First-principles data

## Si dangling bond with three C back bonds near the interface of SiO2 on 4H-SiC{0001} polar faces, 0.8 Å into the 4H-SiC from interface 1, the Si face, (0001), of 4H-SiC against SiO2, total charge 0, reaction: Si• + HCl → Si-Cl + H
RPBE results
remark: one path at one site in one model; the released atom ends up bonded, not free; the reactants have a lower arrangement; not checked against measurements
forward activation energy: 1.45 eV
energy of reaction (final minus initial state): -0.62 eV